Simulation summary

Compound & System & Theory & Remark & Lower limit of log10 of the uptake rate on Mo(110) over that on hydroxylated cristobalite (400 °C) & Lower limit of log10 of the uptake rate on Mo(110) over that on hydroxylated cristobalite (550 °C) & Upper limit of log10 of the uptake rate on Mo(110) over that on hydroxylated cristobalite (400 °C) & Upper limit of log10 of the uptake rate on Mo(110) over that on hydroxylated cristobalite (550 °C) \\
\hline
bare Mo(110) versus α-cristobalite SiO2(101) with 4.9 single silanols per nm² & initial uptake of MoCl5 after the inhibitor aniline (100 Pa; a full layer wherever it stays), p_precursor = 10 Pa & transition-state theory on r²SCAN+rVV10 (no better than guessing on published processes) & this method missed its lab check on sticking probabilities; first steps on ideal surfaces, not a film's selectivity; the limits are for a further step that takes 1 s or no time; this approach missed its lab check on selectivity; uptake on hydroxylated cristobalite may be too high & -1.8 & -2.1 & 0.0 & 0.2 \\